Simulation summary

rev-vdW-DF2 gives H1 O2 Sc1 [Cmc2₁] a computed band gap of 4.4 eV.

vdW-DF-C09 gives Al2 Mg1 [P3̄m1] a computed band gap of 0.0 eV.